DFT results

We ran r2SCAN on a pair made of zinc-site lithium and zinc-site lithium in ZnSe (charge 0, Cs symmetry, local vibrational mode: the 4th highest of 4, mainly a stretch of Se-Li) and found that its Δω (⁷Li → ⁶Li), harmonic, at both of the defect's Li is 30.5 cm^-1. When the reaction (O)2Zr(NMe2)2* + H2O → (O)2Zr(NMe2)(OH)* + HNMe2 (co-reactant's ligand exchange; following O-H* + Zr(NMe2)4 → O-Zr(NMe2)3* + HNMe2 and then O-H* + O-Zr(NMe2)3* → (O)2Zr(NMe2)2* + HNMe2; the grafted Zr is bonded to four O of the surface) on hydroxylated monoclinic ZrO$_2$($\bar{1}$11) with 4.5 bridging OH/nm² (1.33 nm² cell) is calculated with RPBE//r²SCAN+rVV10 (remark: r2SCAN+rVV10 missed its lab check on barriers; a higher saddle may lie on the way; the path ends above the lowest product, and the step's own rise may be far lower; the saddle covers only a later part of the step), the E$_a$,overall incl. desorption (largest energy increase from any state to a later one) is 0.65 eV.